Simulation summary

formula & symmetry & system & functional & result \\
\hline
orthorhombic Ge$_2$Si$_5$Sn$_7$ & #44 & - & r²SCAN & density of states within about 0.4 eV of the Fermi level 0.097 states/eV per atom \\
monoclinic SbSc$_6$Se$_5$ & #12 & - & GGA-PBEsol & density of states within about 0.4 eV of the Fermi level 0.553 states/eV per atom; shear modulus (Hill average) 44.13 GPa; Young's modulus (Hill average) 113.1 GPa; Poisson's ratio (Hill average) 0.282; longitudinal speed of sound in a polycrystal 5.221 km/s; transverse speed of sound in a polycrystal 2.878 km/s \\
rhombohedral titanium aluminum nitride Ti$_2$AlN & #160 & - & vdW-DF-cx & density of states within about 0.4 eV of the Fermi level 0.451 states/eV per atom \\
Mg2Ga & R32 & neutral B interstitial, 24-atom cell & HSE & density of states within about 0.4 eV of the Fermi level 0.324 states/eV per atom \\